Computed values

With rev-vdW-DF2, we obtain for 2L BN (parallel stacking, Ab Bc → Ab Ca sliding) (P = 0.5 GPa along the layer normal, ABC notation starting at the bottom, uppercase for anion sites) (remark: not checked against measurements) a max. interlayer shear stress of 304 MPa.